Relaxed structures from a DFT study of these cases:
- tricarbonyl(trimethylenemethane)ruthenium adsorbed on a full inhibitor layer of butyl(dimethylamino)dimethylsilane (bound by SiMe2(nBu)(NMe2) → SiC8H20N* + ½ H2; 1.9 per nm²) on bare Ru(0001)
- the reaction Ru(tmm)(CO)3 → Ru(tmm)(CO)2* + CO* (Ru(tmm)(CO)3 = tricarbonyl(trimethylenemethane)ruthenium) at a full inhibitor layer of butyl(dimethylamino)dimethylsilane (bound by SiMe2(nBu)(NMe2) → SiC8H20N* + ½ H2; 1.9 per nm²) on bare Ru(0001)
- the reaction Ru(tmm)(CO)3 → C7H5O3Ru* + H* (by C-H scission; Ru(tmm)(CO)3 = tricarbonyl(trimethylenemethane)ruthenium) at a full inhibitor layer of butyl(dimethylamino)dimethylsilane (bound by SiMe2(nBu)(NMe2) → SiC8H20N* + ½ H2; 1.9 per nm²) on bare Ru(0001)
- the reaction Ru(tmm)(CO)3 → Ru(tmm)(CO)3* (between the inhibitors; Ru(tmm)(CO)3 = tricarbonyl(trimethylenemethane)ruthenium) at a full inhibitor layer of butyl(dimethylamino)dimethylsilane (bound by SiMe2(nBu)(NMe2) → SiC8H20N* + ½ H2; 1.9 per nm²) on bare Ru(0001)
- tricarbonyl(trimethylenemethane)ruthenium adsorbed on a full inhibitor layer of butyl(dimethylamino)dimethylsilane (bound by SiMe2(nBu)(NMe2) → SiC8H20N* + ½ H2; 1.9 per nm²), less one molecule per cell, on bare Ru(0001)
- the reaction Ru(tmm)(CO)3 → Ru(tmm)(CO)2* + CO* (Ru(tmm)(CO)3 = tricarbonyl(trimethylenemethane)ruthenium) at a full inhibitor layer of butyl(dimethylamino)dimethylsilane (bound by SiMe2(nBu)(NMe2) → SiC8H20N* + ½ H2; 1.9 per nm²), less one molecule per cell, on bare Ru(0001)

They can include metastable forms and reference structures, such as a clean host or a free molecule. Learned potentials proposed many of the starting structures, and made any amorphous part.

A slab (C31H66N3O3Ru101Si3), relaxed in r2SCAN+rVV10 with the first 50 atoms held:
207
Lattice="13.485 0 0 -6.7425 11.6784 0 0 0 30" pbc="T T F"
Ru 0 1.557 6
Ru 2.697 1.557 6
Ru 5.394 1.557 6
Ru 8.091 1.557 6
Ru 10.788 1.557 6
Ru -1.349 3.893 6
Ru 1.348 3.893 6
Ru 4.045 3.893 6
Ru 6.742 3.893 6
Ru 9.439 3.893 6
Ru -2.697 6.229 6
Ru 0 6.229 6
Ru 2.697 6.229 6
Ru 5.394 6.229 6
Ru 8.091 6.229 6
Ru -4.046 8.564 6
Ru -1.349 8.564 6
Ru 1.348 8.564 6
Ru 4.045 8.564 6
Ru 6.742 8.564 6
Ru -5.394 10.9 6
Ru -2.697 10.9 6
Ru 0 10.9 6
Ru 2.697 10.9 6
Ru 5.394 10.9 6
Ru 1.348 0.779 8.126
Ru 4.045 0.779 8.126
Ru 6.742 0.779 8.126
Ru 9.439 0.779 8.126
Ru 12.136 0.779 8.126
Ru 0 3.114 8.126
Ru 2.697 3.114 8.126
Ru 5.394 3.114 8.126
Ru 8.091 3.114 8.126
Ru 10.788 3.114 8.126
Ru -1.349 5.45 8.126
Ru 1.348 5.45 8.126
Ru 4.045 5.45 8.126
Ru 6.742 5.45 8.126
Ru 9.439 5.45 8.126
Ru -2.697 7.786 8.126
Ru 0 7.786 8.126
Ru 2.697 7.786 8.126
Ru 5.394 7.786 8.126
Ru 8.091 7.786 8.126
Ru -4.046 10.121 8.126
Ru -1.349 10.121 8.126
Ru 1.348 10.121 8.126
Ru 4.045 10.121 8.126
Ru 6.742 10.121 8.126
Ru -1.352 3.888 10.237
Ru 1.341 3.896 10.236
Ru 9.441 3.884 10.245
Ru -2.687 6.238 10.213
Ru -0.001 6.222 10.242
Ru 8.081 6.223 10.247
Ru -4.031 8.543 10.204
Ru 4.037 8.559 10.235
Ru 6.749 8.577 10.235
Ru -5.392 10.91 10.23
Ru -2.701 10.888 10.242
Ru 5.396 10.916 10.245
Ru 0.002 1.546 10.266
Ru 2.689 1.566 10.265
Ru 5.406 1.559 10.259
Ru 8.084 1.552 10.254
Ru 10.79 1.554 10.264
Ru 4.032 3.896 10.273
Ru 6.739 3.874 10.269
Ru 2.692 6.216 10.261
Ru 5.385 6.219 10.266
Ru -1.352 8.539 10.261
Ru 1.352 8.571 10.252
Ru 0.013 10.911 10.257
Ru 2.69 10.914 10.258
Ru 4.037 0.729 12.272
Ru 1.338 0.772 12.294
Ru 9.407 0.765 12.293
Ru 0.029 3.101 12.279
Ru 5.358 3.134 12.334
Ru 8.084 3.074 12.33
Ru 10.818 3.118 12.283
Ru 1.35 5.401 12.279
Ru 6.72 5.445 12.288
Ru 0.042 7.775 12.319
Ru 2.7 7.791 12.277
Ru 5.412 7.797 12.268
Ru -4.07 10.096 12.296
Ru -1.327 10.126 12.276
Ru 1.372 10.115 12.299
Ru 4.06 10.113 12.292
Ru 6.674 10.15 12.319
Ru 6.696 0.713 12.397
Ru 12.126 0.818 12.404
Ru 2.727 3.104 12.377
Ru -1.334 5.418 12.418
Ru 9.397 5.437 12.356
Ru 4.035 5.485 12.407
Ru -2.725 7.764 12.418
Ru 8.085 7.8 12.356
H 6.836 7.022 13.341
C -4.12 8.494 13.807
C 9.308 4.518 14.032
C -0.986 6.566 14.008
H -4.002 9.676 14.038
C -1.21 11.573 14.046
C 5.501 9.741 14.083
H -1.353 10.422 14.146
H 4.467 0.269 14.184
C 3.771 2.915 14.247
H 4.375 9.968 14.203
H 4.913 3.009 14.287
H 3.523 7.795 14.423
O -0.024 7.208 14.459
H 5.596 8.736 14.518
O 8.686 3.634 14.586
H 1.533 10.626 14.641
N 12.041 0.87 14.725
H 3.586 1.933 14.695
Ru -2.843 6.114 14.682
H 1.693 0.137 14.796
H 10.051 0.141 14.828
H 10.206 1.908 14.825
N 3.985 5.755 14.773
H 0.301 2.038 14.853
H -1.206 2.964 14.869
H 0.908 4.733 14.902
H 2.129 6.779 14.893
H 5.771 6.856 14.946
H 5.987 5.113 15.086
H 7.855 6.597 15.14
C 3.188 6.957 15.065
C 10.645 0.98 15.197
C -0.722 2.049 15.229
C -3.916 7.91 15.153
H 1.393 8.934 15.164
C 5.33 5.948 15.349
Si 6.084 11.024 15.301
Si 3.272 4.236 15.448
H -1.886 8.674 15.43
C 1.436 9.968 15.521
H 8.001 1.514 15.603
H 6.542 2.431 15.614
C -5.592 11.337 15.62
C 8.76 6.863 15.665
C 1.454 4.446 15.81
C -2.649 8.008 15.817
H -5.095 10.383 15.819
Si 6.091 0.039 15.874
H 1.111 3.43 16.025
C 7.049 1.612 16.138
H 3.327 7.295 16.103
H 2.359 10.09 16.112
C -2.442 5.089 16.187
H 10.595 0.997 16.295
H -0.718 2.076 16.33
N 0.254 10.306 16.272
H 5.279 6.044 16.44
H 1.253 0.276 16.519
H 3.893 0.845 16.658
H 8.807 6.634 16.724
H 6.378 8.566 16.685
H 0.171 5.909 16.751
H -2.762 10.768 16.79
C 4.546 0.013 16.932
H -2.613 7.821 16.885
H 4.34 10.235 16.866
H 5.149 3.709 17.038
C 1.074 5.345 17.005
C 5.4 10.494 16.979
C 4.077 3.895 17.116
O -2.206 4.465 17.131
H 0.016 8.384 17.091
H 9.013 3.234 17.241
H 7.5 4.09 17.184
H 1.84 6.104 17.203
C 0.062 9.434 17.411
H 3.621 3 17.55
C 6.165 9.268 17.504
C 7.299 1.992 17.598
C 8.045 3.316 17.74
H 5.439 11.303 17.72
H 3.926 4.71 17.831
H 7.147 9.58 17.879
H -0.865 9.669 17.932
H 4.776 0.115 17.996
H 7.871 1.199 18.098
H 6.347 2.06 18.139
H 0.043 3.829 18.121
H 0.889 9.525 18.131
H 4.465 8.161 18.207
C 0.822 4.577 18.298
H 6.473 6.619 18.327
H 1.723 4.028 18.587
C 5.429 8.506 18.602
C 6.229 7.322 19.129
C 8.231 3.75 19.185
H -0.528 6.027 19.166
H 8.761 4.703 19.251
C 0.394 5.502 19.429
H 5.191 9.193 19.421
H 1.16 6.256 19.63
H 7.173 7.653 19.568
H 8.809 3.013 19.747
H 7.268 3.868 19.689
H 5.68 6.771 19.896
H 0.213 4.954 20.355

A slab (C24H60N3Ru100Si3), relaxed in r2SCAN+rVV10 with the first 50 atoms held:
190
Lattice="13.485 0 0 -6.7425 11.6784 0 0 0 27.5" pbc="T T F"
Ru 0 1.557 6
Ru 2.697 1.557 6
Ru 5.394 1.557 6
Ru 8.091 1.557 6
Ru 10.788 1.557 6
Ru -1.349 3.893 6
Ru 1.348 3.893 6
Ru 4.045 3.893 6
Ru 6.742 3.893 6
Ru 9.439 3.893 6
Ru -2.697 6.229 6
Ru 0 6.229 6
Ru 2.697 6.229 6
Ru 5.394 6.229 6
Ru 8.091 6.229 6
Ru -4.046 8.564 6
Ru -1.349 8.564 6
Ru 1.348 8.564 6
Ru 4.045 8.564 6
Ru 6.742 8.564 6
Ru -5.394 10.9 6
Ru -2.697 10.9 6
Ru 0 10.9 6
Ru 2.697 10.9 6
Ru 5.394 10.9 6
Ru 1.348 0.779 8.126
Ru 4.045 0.779 8.126
Ru 6.742 0.779 8.126
Ru 9.439 0.779 8.126
Ru 12.136 0.779 8.126
Ru 0 3.114 8.126
Ru 2.697 3.114 8.126
Ru 5.394 3.114 8.126
Ru 8.091 3.114 8.126
Ru 10.788 3.114 8.126
Ru -1.349 5.45 8.126
Ru 1.348 5.45 8.126
Ru 4.045 5.45 8.126
Ru 6.742 5.45 8.126
Ru 9.439 5.45 8.126
Ru -2.697 7.786 8.126
Ru 0 7.786 8.126
Ru 2.697 7.786 8.126
Ru 5.394 7.786 8.126
Ru 8.091 7.786 8.126
Ru -4.046 10.121 8.126
Ru -1.349 10.121 8.126
Ru 1.348 10.121 8.126
Ru 4.045 10.121 8.126
Ru 6.742 10.121 8.126
Ru 5.407 1.562 10.245
Ru 8.096 1.551 10.239
Ru -1.354 3.89 10.24
Ru 1.342 3.891 10.239
Ru -4.043 8.561 10.243
Ru -1.347 8.551 10.247
Ru 4.04 8.554 10.24
Ru 6.753 8.568 10.249
Ru -5.384 10.905 10.217
Ru -2.699 10.883 10.245
Ru 5.398 10.912 10.243
Ru 10.793 1.547 10.264
Ru -0.007 1.551 10.26
Ru 2.689 1.57 10.255
Ru 4.029 3.902 10.272
Ru 6.741 3.888 10.266
Ru 9.438 3.888 10.257
Ru -2.702 6.224 10.256
Ru -0.008 6.235 10.251
Ru 2.702 6.224 10.27
Ru 5.387 6.221 10.275
Ru 8.084 6.222 10.255
Ru 1.346 8.561 10.251
Ru 0.003 10.903 10.259
Ru 2.687 10.91 10.255
Ru 1.351 0.75 12.276
Ru 4.041 0.739 12.277
Ru 9.41 0.788 12.298
Ru -0.019 3.111 12.275
Ru 2.71 3.08 12.349
Ru 5.414 3.142 12.295
Ru 8.099 3.102 12.307
Ru 10.783 3.134 12.295
Ru 6.773 5.442 12.303
Ru 9.432 5.438 12.314
Ru -1.381 5.452 12.295
Ru 1.314 5.457 12.31
Ru -2.704 7.767 12.305
Ru -0.008 7.778 12.292
Ru 2.659 7.805 12.288
Ru 5.443 7.799 12.292
Ru 8.135 7.767 12.3
Ru -4.082 10.085 12.282
Ru -1.352 10.108 12.32
Ru 1.372 10.099 12.311
Ru 4.05 10.101 12.298
Ru 6.722 10.114 12.31
Ru 6.693 0.739 12.373
Ru 12.148 0.804 12.413
Ru 4.055 5.472 12.412
C 5.563 9.607 14.022
C -1.277 11.671 14.026
H 4.413 0.408 14.194
H 1.25 5.882 14.208
H 4.434 9.792 14.182
H -1.444 10.541 14.215
C 3.214 2.876 14.428
H 5.735 8.579 14.407
H 4.302 2.717 14.566
H 0.44 4.372 14.707
H 2.654 7.306 14.75
N 12.227 0.758 14.762
N 4.001 5.651 14.758
H 6.074 6.083 14.83
H -4.916 11.529 14.795
H 10.221 0.108 14.948
H 0.54 1.877 14.88
H 10.442 1.86 14.876
H 2.738 1.994 14.87
H 0.948 9.195 14.936
H 1.802 10.741 14.921
H 8.231 1.564 14.992
H 6.841 2.571 15.012
H -0.959 2.82 14.973
H 5.672 4.383 15.082
C 1.122 5.149 15.064
H 4.343 7.711 15.069
C 10.855 0.931 15.28
C -0.472 1.89 15.286
C 5.353 5.402 15.301
C 3.57 6.974 15.253
Si 6.194 10.845 15.27
Si 2.822 4.41 15.353
C 7.381 1.837 15.63
H -0.276 6.68 15.646
H -5.028 9.977 15.597
C 1.323 10.012 15.582
C -5.456 10.985 15.576
Si 6.227 0.372 15.742
H 9.429 3.603 15.913
H 7.955 4.499 16.116
C 0.416 5.985 16.14
H 2.099 9.581 16.233
H 3.387 6.952 16.337
H 10.84 0.981 16.377
H -0.431 1.876 16.386
H 5.377 5.562 16.387
H -1.019 8.928 16.422
N 0.267 10.627 16.352
H -5.268 11.461 16.545
C 8.625 3.801 16.631
H -1.208 4.665 16.617
H 4.39 1.728 16.679
H 1.137 6.61 16.681
H 6.125 8.295 16.684
H 4.365 10.199 16.806
H 4.028 0.017 16.864
C 4.828 0.759 16.923
C 7.868 2.503 16.914
C 5.444 10.348 16.932
C -0.374 5.148 17.141
C -0.482 9.623 17.089
C 3.09 4.217 17.21
H 8.512 1.813 17.474
H 4.117 3.939 17.456
H 0.255 4.341 17.533
C 6.072 9.057 17.474
H 7.02 2.724 17.576
H 2.447 3.412 17.577
H 9.697 5.393 17.644
H 0.204 9.023 17.698
H 5.554 11.148 17.676
H 2.838 5.117 17.779
H 7.111 9.246 17.768
H -1.205 10.085 17.759
C 9.194 4.454 17.881
H -1.544 6.796 17.921
H 5.184 0.802 17.956
C -0.904 5.992 18.292
H 9.922 3.799 18.369
H 6.016 6.427 18.412
H 4.283 8.263 18.355
H 8.406 4.67 18.609
C 5.317 8.466 18.66
H -0.081 6.454 18.845
H -1.489 5.398 18.995
C 5.96 7.192 19.191
H 6.981 7.382 19.532
H 5.254 9.215 19.457
H 5.4 6.774 20.029

A slab (C23H46N2O3Ru101Si2), relaxed in r2SCAN+rVV10 with the first 50 atoms held:
177
Lattice="13.485 0 0 -6.7425 11.6784 0 0 0 27.5" pbc="T T F"
Ru 0 1.557 6
Ru 2.697 1.557 6
Ru 5.394 1.557 6
Ru 8.091 1.557 6
Ru 10.788 1.557 6
Ru -1.349 3.893 6
Ru 1.348 3.893 6
Ru 4.045 3.893 6
Ru 6.742 3.893 6
Ru 9.439 3.893 6
Ru -2.697 6.229 6
Ru 0 6.229 6
Ru 2.697 6.229 6
Ru 5.394 6.229 6
Ru 8.091 6.229 6
Ru -4.046 8.564 6
Ru -1.349 8.564 6
Ru 1.348 8.564 6
Ru 4.045 8.564 6
Ru 6.742 8.564 6
Ru -5.394 10.9 6
Ru -2.697 10.9 6
Ru 0 10.9 6
Ru 2.697 10.9 6
Ru 5.394 10.9 6
Ru 1.348 0.779 8.126
Ru 4.045 0.779 8.126
Ru 6.742 0.779 8.126
Ru 9.439 0.779 8.126
Ru 12.136 0.779 8.126
Ru 0 3.114 8.126
Ru 2.697 3.114 8.126
Ru 5.394 3.114 8.126
Ru 8.091 3.114 8.126
Ru 10.788 3.114 8.126
Ru -1.349 5.45 8.126
Ru 1.348 5.45 8.126
Ru 4.045 5.45 8.126
Ru 6.742 5.45 8.126
Ru 9.439 5.45 8.126
Ru -2.697 7.786 8.126
Ru 0 7.786 8.126
Ru 2.697 7.786 8.126
Ru 5.394 7.786 8.126
Ru 8.091 7.786 8.126
Ru -4.046 10.121 8.126
Ru -1.349 10.121 8.126
Ru 1.348 10.121 8.126
Ru 4.045 10.121 8.126
Ru 6.742 10.121 8.126
Ru 5.388 1.538 10.239
Ru -1.352 3.894 10.239
Ru 4.029 3.885 10.228
Ru 6.754 3.906 10.248
Ru 2.683 6.234 10.248
Ru 8.078 6.226 10.199
Ru -5.388 10.892 10.233
Ru 0.007 10.895 10.231
Ru 2.693 10.902 10.248
Ru -0.001 1.546 10.259
Ru 2.699 1.559 10.256
Ru 8.086 1.557 10.259
Ru 10.796 1.552 10.265
Ru 1.353 3.891 10.252
Ru 9.429 3.904 10.261
Ru -2.706 6.222 10.251
Ru -0.002 6.232 10.264
Ru 5.409 6.234 10.265
Ru -4.07 8.546 10.253
Ru -1.333 8.563 10.256
Ru 1.344 8.569 10.262
Ru 4.035 8.56 10.256
Ru 6.765 8.562 10.272
Ru -2.685 10.899 10.262
Ru 5.402 10.916 10.258
Ru 1.377 0.773 12.297
Ru 4.023 0.787 12.289
Ru 6.741 0.773 12.293
Ru 9.398 0.781 12.289
Ru 0.02 3.129 12.288
Ru 2.658 3.092 12.292
Ru 5.389 3.089 12.294
Ru 8.102 3.061 12.297
Ru 10.778 3.11 12.279
Ru -1.321 5.428 12.281
Ru 1.353 5.423 12.284
Ru 4.028 5.451 12.317
Ru -2.681 7.805 12.287
Ru 2.697 7.772 12.287
Ru 5.384 7.812 12.298
Ru -4.036 10.137 12.288
Ru -1.382 10.086 12.338
Ru 1.345 10.144 12.294
Ru 4.049 10.105 12.309
Ru 6.686 10.13 12.328
Ru 12.124 0.827 12.388
Ru 6.642 5.378 12.388
Ru 9.484 5.417 12.438
Ru 0.048 7.772 12.408
Ru 8.085 7.789 12.53
C 5.378 4.6 14.011
H 5.194 3.466 14.141
C -2.317 9.291 14.106
C 5.516 9.808 14.09
H 4.339 5.053 14.202
H -2.684 8.208 14.209
H 4.411 10.084 14.232
C 9.783 4.842 14.26
C 8.054 8.16 14.393
H -3.155 9.864 14.543
H 6.063 0.602 14.554
H 1.696 0.653 14.575
Ru 8.029 5.957 14.634
H 5.59 8.817 14.561
N 12.076 0.943 14.676
H 0.259 2.262 14.746
H -0.006 5.607 14.736
N 0.077 7.721 14.704
H 10.161 1.838 14.813
H -1.332 3.046 14.837
H 1.066 10.638 14.776
H 10.145 0.07 14.896
H -1.587 6.401 14.876
H 1.988 6.842 14.907
H 2.001 8.615 14.88
O 10.454 4.214 15.024
H 7.449 3.205 15.082
C 10.691 0.965 15.201
C -0.751 2.183 15.152
C 6.201 4.964 15.19
C -0.54 6.458 15.178
C 1.457 7.74 15.242
Si 6.244 11.14 15.218
O 8.013 8.882 15.334
Si -0.876 9.161 15.301
C 1.266 0.075 15.409
H 4.107 2.033 15.413
H 5.385 6.942 15.36
C 6.363 0.326 15.586
C 7.284 4.14 15.613
C 0.28 10.624 15.551
H -4.803 10.927 15.612
C 6.119 6.254 15.772
H 7.101 1.078 15.889
C 8.901 6.339 16.241
H -2.364 11.386 16.156
H 1.276 0.745 16.277
H 10.694 1.029 16.297
H -0.693 2.201 16.25
H -0.485 6.374 16.269
H 1.45 7.748 16.341
C 4.487 1.826 16.419
C 5.126 0.445 16.47
H 0.797 10.434 16.503
H 4.611 8.884 16.643
H 5.207 2.607 16.677
H 7.569 4.132 16.659
H 6.354 6.39 16.82
H 3.614 10.316 16.754
H -2.185 7.869 17.018
C -1.487 8.704 17.015
C 5.744 10.689 16.986
H 3.645 1.9 17.11
C 4.496 9.829 17.188
O 9.385 6.509 17.272
H 6.612 10.16 17.401
H 5.392 0.191 17.503
H -1.998 9.556 17.467
H 5.663 11.614 17.574
H -0.648 8.449 17.672
H 3.104 7.681 18.308
H 2.09 9.121 18.426
C 4.21 9.513 18.652
C 2.981 8.633 18.832
H 5.087 9.022 19.088
H 4.081 10.451 19.204
H 2.788 8.412 19.883

A slab (C23H46N2O3Ru101Si2), relaxed in r2SCAN+rVV10 with the first 50 atoms held:
177
Lattice="13.485 0 0 -6.7425 11.6784 0 0 0 27.5" pbc="T T F"
Ru 0 1.557 6
Ru 2.697 1.557 6
Ru 5.394 1.557 6
Ru 8.091 1.557 6
Ru 10.788 1.557 6
Ru -1.349 3.893 6
Ru 1.348 3.893 6
Ru 4.045 3.893 6
Ru 6.742 3.893 6
Ru 9.439 3.893 6
Ru -2.697 6.229 6
Ru 0 6.229 6
Ru 2.697 6.229 6
Ru 5.394 6.229 6
Ru 8.091 6.229 6
Ru -4.046 8.564 6
Ru -1.349 8.564 6
Ru 1.348 8.564 6
Ru 4.045 8.564 6
Ru 6.742 8.564 6
Ru -5.394 10.9 6
Ru -2.697 10.9 6
Ru 0 10.9 6
Ru 2.697 10.9 6
Ru 5.394 10.9 6
Ru 1.348 0.779 8.126
Ru 4.045 0.779 8.126
Ru 6.742 0.779 8.126
Ru 9.439 0.779 8.126
Ru 12.136 0.779 8.126
Ru 0 3.114 8.126
Ru 2.697 3.114 8.126
Ru 5.394 3.114 8.126
Ru 8.091 3.114 8.126
Ru 10.788 3.114 8.126
Ru -1.349 5.45 8.126
Ru 1.348 5.45 8.126
Ru 4.045 5.45 8.126
Ru 6.742 5.45 8.126
Ru 9.439 5.45 8.126
Ru -2.697 7.786 8.126
Ru 0 7.786 8.126
Ru 2.697 7.786 8.126
Ru 5.394 7.786 8.126
Ru 8.091 7.786 8.126
Ru -4.046 10.121 8.126
Ru -1.349 10.121 8.126
Ru 1.348 10.121 8.126
Ru 4.045 10.121 8.126
Ru 6.742 10.121 8.126
Ru 5.39 1.536 10.24
Ru -1.349 3.895 10.237
Ru 4.03 3.885 10.232
Ru 6.755 3.905 10.247
Ru -2.708 6.213 10.246
Ru 8.08 6.226 10.2
Ru -5.387 10.895 10.234
Ru 0.005 10.896 10.232
Ru 2.693 10.904 10.241
Ru 0.001 1.547 10.263
Ru 2.699 1.56 10.26
Ru 8.085 1.557 10.256
Ru 10.797 1.557 10.258
Ru 1.355 3.892 10.256
Ru 9.43 3.906 10.258
Ru -0.004 6.235 10.273
Ru 2.685 6.232 10.254
Ru 5.411 6.231 10.27
Ru -4.072 8.546 10.252
Ru -1.335 8.558 10.25
Ru 1.346 8.565 10.255
Ru 4.036 8.56 10.251
Ru 6.766 8.564 10.27
Ru -2.687 10.901 10.262
Ru 5.401 10.919 10.254
Ru 1.373 0.773 12.306
Ru 4.038 0.788 12.298
Ru 6.746 0.767 12.29
Ru 9.395 0.787 12.288
Ru 0.02 3.135 12.288
Ru 2.659 3.095 12.297
Ru 5.396 3.082 12.299
Ru 8.108 3.06 12.297
Ru 10.779 3.119 12.271
Ru -1.319 5.426 12.287
Ru 1.345 5.432 12.295
Ru 4.031 5.449 12.323
Ru -2.684 7.796 12.279
Ru 2.7 7.765 12.285
Ru 5.383 7.814 12.297
Ru -4.025 10.127 12.292
Ru -1.385 10.083 12.334
Ru 4.051 10.11 12.295
Ru 6.68 10.136 12.324
Ru 1.345 10.154 12.279
Ru 12.112 0.837 12.386
Ru 6.651 5.38 12.392
Ru 0.058 7.807 12.406
Ru 9.485 5.411 12.465
Ru 8.076 7.802 12.52
C 5.401 4.58 14.008
C -2.428 9.227 14.04
H 5.214 3.443 14.143
C 5.492 9.822 14.08
H 4.365 5.033 14.211
H -2.746 8.121 14.162
H 4.384 10.096 14.216
C 9.944 5.105 14.311
C 8.012 8.175 14.405
H 1.59 0.801 14.517
H -3.297 9.773 14.464
Ru 8.02 6.033 14.642
H 5.566 8.834 14.557
N 12.012 0.955 14.674
H 0.138 2.352 14.747
H 2.321 7.814 14.743
N 0.209 8.011 14.708
H 10.091 1.829 14.809
H 0.81 5.992 14.848
H 1.736 9.496 14.762
H 10.084 0.06 14.869
H -1.486 3.055 14.885
H 4.51 0.189 14.977
H 7.579 3.262 15.025
H -0.934 6.241 15.032
H 0.18 11.341 14.963
O 10.712 4.705 15.129
C 1.54 8.487 15.137
C 10.626 0.953 15.191
C -0.86 2.211 15.168
C 6.238 4.954 15.172
Si 6.217 11.167 15.196
C 1.226 0.149 15.332
C 0.046 6.651 15.277
O 7.959 8.947 15.307
Si -1.064 9.185 15.313
H 5.342 6.895 15.37
H -4.796 11.026 15.454
H 3.586 2.443 15.588
C 7.359 4.17 15.583
H 6.059 1.96 15.678
C -0.458 10.903 15.743
C 6.106 6.235 15.771
C 5.045 0.111 15.939
H 1.261 0.777 16.23
H 1.623 8.488 16.234
H 10.622 0.999 16.288
H -0.784 2.206 16.265
C 8.789 6.434 16.301
C 5.37 1.521 16.405
H 0.167 6.663 16.368
C 4.129 2.393 16.539
H 7.627 4.138 16.634
H 4.574 8.947 16.563
H -2.402 11.328 16.643
H 0.13 10.869 16.67
H 4.383 3.413 16.837
H 6.322 6.362 16.826
H -2.073 7.456 16.834
C -1.698 8.474 16.924
H 3.623 10.375 16.898
C 5.769 10.701 16.973
C 4.529 9.837 17.203
H 3.443 1.986 17.287
H -2.523 9.086 17.298
H 6.651 10.163 17.347
H 5.912 1.482 17.357
O 9.16 6.622 17.373
H 5.709 11.616 17.579
H -0.914 8.477 17.688
H 3.152 7.636 18.217
H 2.219 9.082 18.612
C 4.367 9.38 18.649
C 3.126 8.522 18.857
H 5.26 8.819 18.944
H 4.328 10.257 19.304
H 3.035 8.183 19.89
